First-principles data

triclinic As4 Br2 S5 (P1, No. 1) / a learned potential, which relaxed it where DFT didn't / equilibrium volume predicted by a machine-learned interatomic potential: 28.32 Å3/atom / MLFF formation energy at the MLFF-optimized geometry: -0.083 eV/atom / energy above hull (E$_{hull}$) from relaxation with only a machine learning interatomic potential: 178 meV atom⁻¹
monoclinic europium(II) tetraborate (Cm, No. 8) / the learned potential PET-OMATPES, at its own relaxed structure and not DFT's / equilibrium volume predicted by a machine-learned interatomic potential: 8.84 Å3/atom / MLFF formation energy at the MLFF-optimized geometry: -2.654 eV/atom / energy above hull (E$_{hull}$) from relaxation with only a machine learning interatomic potential: 141 meV atom⁻¹
Ba2ReO4 (I4/mmm) / a learned potential, which relaxed it where DFT didn't / equilibrium volume predicted by a machine-learned interatomic potential: 15.22 Å3/atom / MLFF formation energy at the MLFF-optimized geometry: -2.496 eV/atom / energy above hull (E$_{hull}$) from relaxation with only a machine learning interatomic potential: 41 meV atom⁻¹
rhombohedral Ge4 Pd3 Tb1 (R$\bar{3}$m, No. 166) / the learned potential PET-OMat, at its own relaxed structure and not DFT's / equilibrium volume predicted by a machine-learned interatomic potential: 18.96 Å3/atom / MLFF formation energy at the MLFF-optimized geometry: -0.512 eV/atom / energy above hull (E$_{hull}$) from relaxation with only a machine learning interatomic potential: 104 meV atom⁻¹
cubic Au1 Ca1 Sb1 (F$\bar{4}$3m, No. 216) / the learned potential PET-MAD, at its own relaxed structure and not DFT's / equilibrium volume predicted by a machine-learned interatomic potential: 25.77 Å3/atom / MLFF formation energy at the MLFF-optimized geometry: -0.906 eV/atom / energy above hull (E$_{hull}$) from relaxation with only a machine learning interatomic potential: -141 meV atom⁻¹
orthorhombic Ba6 Pb1 Pd1 (Immm, No. 71) / a learned potential, which relaxed it where DFT didn't / equilibrium volume predicted by a machine-learned interatomic potential: 44.43 Å3/atom / MLFF formation energy at the MLFF-optimized geometry: -0.354 eV/atom / energy above hull (E$_{hull}$) from relaxation with only a machine learning interatomic potential: 67 meV atom⁻¹
cubic Fe12 Mn1 N4 (Im$\bar{3}$, No. 204) / a learned potential, which relaxed it where DFT didn't / equilibrium volume predicted by a machine-learned interatomic potential: 10.68 Å3/atom / MLFF formation energy at the MLFF-optimized geometry: 0.064 eV/atom / energy above hull (E$_{hull}$) from relaxation with only a machine learning interatomic potential: 133 meV atom⁻¹
CsV3Bi4Te (P6/mmm) / the learned potential PET-OMATPES, at its own relaxed structure and not DFT's / equilibrium volume predicted by a machine-learned interatomic potential: 30.63 Å3/atom / MLFF formation energy at the MLFF-optimized geometry: -0.227 eV/atom / energy above hull (E$_{hull}$) from relaxation with only a machine learning interatomic potential: 46 meV atom⁻¹
tetragonal Be1 Mn1 Pt1 (I4mm, No. 107) / a learned potential, which relaxed it where DFT didn't / equilibrium volume predicted by a machine-learned interatomic potential: 12.60 Å3/atom / MLFF formation energy at the MLFF-optimized geometry: -0.424 eV/atom / energy above hull (E$_{hull}$) from relaxation with only a machine learning interatomic potential: 112 meV atom⁻¹
monoclinic Na2 O4 Tl1 Y1 (P2/c, No. 13) / the learned potential PET-MAD, at its own relaxed structure and not DFT's / equilibrium volume predicted by a machine-learned interatomic potential: 13.37 Å3/atom / MLFF formation energy at the MLFF-optimized geometry: -2.131 eV/atom / energy above hull (E$_{hull}$) from relaxation with only a machine learning interatomic potential: 18 meV atom⁻¹
Ca2FeF6 (Immm) / the learned potential PET-OMATPES, at its own relaxed structure and not DFT's / equilibrium volume predicted by a machine-learned interatomic potential: 12.51 Å3/atom / MLFF formation energy at the MLFF-optimized geometry: -3.568 eV/atom / energy above hull (E$_{hull}$) from relaxation with only a machine learning interatomic potential: 48 meV atom⁻¹
orthorhombic Ag2 O2 Pd1 (Immm, No. 71) / the learned potential PET-MAD, at its own relaxed structure and not DFT's / equilibrium volume predicted by a machine-learned interatomic potential: 13.69 Å3/atom / MLFF formation energy at the MLFF-optimized geometry: -0.319 eV/atom / energy above hull (E$_{hull}$) from relaxation with only a machine learning interatomic potential: 32 meV atom⁻¹
tetragonal C4 Gd1 N1 Zr4 (P4/nmm, No. 129) / the learned potential PET-OMATPES, at its own relaxed structure and not DFT's / equilibrium volume predicted by a machine-learned interatomic potential: 13.53 Å3/atom / MLFF formation energy at the MLFF-optimized geometry: -1.141 eV/atom / energy above hull (E$_{hull}$) from relaxation with only a machine learning interatomic potential: 33 meV atom⁻¹
hexagonal Cu1 Pd1 Sn1 (P6$_{3}$/mmc, No. 194) / a learned potential, which relaxed it where DFT didn't / equilibrium volume predicted by a machine-learned interatomic potential: 15.91 Å3/atom / MLFF formation energy at the MLFF-optimized geometry: -0.315 eV/atom / energy above hull (E$_{hull}$) from relaxation with only a machine learning interatomic potential: 86 meV atom⁻¹
CsV3Pb4Sb (P6/mmm) / the learned potential PET-OMATPES, at its own relaxed structure and not DFT's / equilibrium volume predicted by a machine-learned interatomic potential: 29.46 Å3/atom / MLFF formation energy at the MLFF-optimized geometry: -0.138 eV/atom / energy above hull (E$_{hull}$) from relaxation with only a machine learning interatomic potential: 92 meV atom⁻¹
LiRh4ZnP4 (P4/mmm) / a learned potential, which relaxed it where DFT didn't / equilibrium volume predicted by a machine-learned interatomic potential: 14.47 Å3/atom / MLFF formation energy at the MLFF-optimized geometry: -0.593 eV/atom / energy above hull (E$_{hull}$) from relaxation with only a machine learning interatomic potential: 126 meV atom⁻¹
orthorhombic Na1 O4 Si1 V1 (Cmc2$_{1}$, No. 36) / the learned potential PET-OMATPES, at its own relaxed structure and not DFT's / equilibrium volume predicted by a machine-learned interatomic potential: 9.21 Å3/atom / MLFF formation energy at the MLFF-optimized geometry: -2.481 eV/atom / energy above hull (E$_{hull}$) from relaxation with only a machine learning interatomic potential: 208 meV atom⁻¹
monoclinic Ni2 O5 Rb2 (C2/m, No. 12) / the learned potential PET-OMATPES, at its own relaxed structure and not DFT's / equilibrium volume predicted by a machine-learned interatomic potential: 15.23 Å3/atom / MLFF formation energy at the MLFF-optimized geometry: -1.014 eV/atom / energy above hull (E$_{hull}$) from relaxation with only a machine learning interatomic potential: 225 meV atom⁻¹
monoclinic Br5 Cs1 Pd2 (C2/c, No. 15) / a learned potential, which relaxed it where DFT didn't / equilibrium volume predicted by a machine-learned interatomic potential: 29.68 Å3/atom / MLFF formation energy at the MLFF-optimized geometry: -0.765 eV/atom / energy above hull (E$_{hull}$) from relaxation with only a machine learning interatomic potential: 64 meV atom⁻¹
LuMgCo2Si4 (Amm2) / a learned potential, which relaxed it where DFT didn't / equilibrium volume predicted by a machine-learned interatomic potential: 14.19 Å3/atom / MLFF formation energy at the MLFF-optimized geometry: -0.499 eV/atom / energy above hull (E$_{hull}$) from relaxation with only a machine learning interatomic potential: 67 meV atom⁻¹
Cs3AuSn4 (Cm) / a learned potential, which relaxed it where DFT didn't / equilibrium volume predicted by a machine-learned interatomic potential: 41.49 Å3/atom / MLFF formation energy at the MLFF-optimized geometry: -0.344 eV/atom / energy above hull (E$_{hull}$) from relaxation with only a machine learning interatomic potential: 29 meV atom⁻¹
orthorhombic europium orthosilicate (Fddd, No. 70) / the learned potential PET-OMATPES, at its own relaxed structure and not DFT's / equilibrium volume predicted by a machine-learned interatomic potential: 14.88 Å3/atom / MLFF formation energy at the MLFF-optimized geometry: -3.199 eV/atom / energy above hull (E$_{hull}$) from relaxation with only a machine learning interatomic potential: -30 meV atom⁻¹
monoclinic F8 Fe5 H2 O2 (Cm, No. 8) / a learned potential, which relaxed it where DFT didn't / equilibrium volume predicted by a machine-learned interatomic potential: 10.94 Å3/atom / MLFF formation energy at the MLFF-optimized geometry: -2.103 eV/atom / energy above hull (E$_{hull}$) from relaxation with only a machine learning interatomic potential: 32 meV atom⁻¹
NaGdCuI5 (Cc) / the learned potential PET-OMATPES, at its own relaxed structure and not DFT's / equilibrium volume predicted by a machine-learned interatomic potential: 41.48 Å3/atom / MLFF formation energy at the MLFF-optimized geometry: -1.205 eV/atom / energy above hull (E$_{hull}$) from relaxation with only a machine learning interatomic potential: 56 meV atom⁻¹